First-principles data

LDA run on IrPb (Pm-3m) (remark: doubtful: it includes the strain energy of another functional's geometry) finished: energy difference ΔE with respect to the P6/mmm phase = 296.8 meV atom⁻¹
SevenNet-l3i5 (machine-learned potential) run on cubic Ti (Fm-3m) finished: energy difference ΔE with respect to the P6/mmm phase = 5.26 meV atom⁻¹
GGA-PBEsol run on cubic WS3 (Pm-3m) (remark: doubtful) finished: energy difference ΔE with respect to the P6/mmm phase = 34.75 meV atom⁻¹